We ran DFT (PBEsol) on an interstitial magnesium atom in 4H-SiC (polytype 4H, total charge Q = +2) (remark: from a small supercell, whose images affect the defect strongly) and found that its Mg–Si distance (4th to 6th nearest Si atoms) is 2.47 angstrom and its bond-stretching force constant k between Mg and its 4th through 6th closest Si atoms is 6.5 eV/Å².

We ran DFT (r2SCAN) on magnesium replacing germanium in zincblende GeSi [F-43m] (ordered model, q = -2) and found that its Mg–Si distance to the 4 nearest Si neighbors is 2.49 angstrom and its Mg–Si stretching force constant for the 4 nearest Si neighbors is 6.5 eV/Å².